First-principles data

* Ag₂AuIn₂ (space group Fmm2): DFT-PBEsol (remark: doubtful: the cells may differ in a second way, such as a distortion that only some of them made, so their differences needn't come from the stated change) mean nearest-neighbour (NN) distance of silver for a coordination number of 12 3.025 Å
* Ag₂Al₆Nb₄Si₃Zn (space group Pmm2): DFT-PBEsol mean nearest-neighbour (NN) distance of silver for a coordination number of 12 2.804 Å
* AgAu₂Pt₃ (space group C2): DFT-r2SCAN mean nearest-neighbour (NN) distance of silver for a coordination number of 12 2.849 Å, mean nearest-neighbour (NN) distance of platinum for a coordination number of 12 2.840 Å
* Ag₃Au₂In₄Sn (space group Amm2): DFT-PBEsol mean nearest-neighbour (NN) distance of silver for a coordination number of 12 3.012 Å